DFT results

## Heusler Co2FeSi, neutral Fe antisite on the Co site, 32-atom simulation cell
PBEsol results
net spin magnetisation per cell: 42.52 μ_B
highest spin magnetic moment among all atomic sites: 2.708 μ_B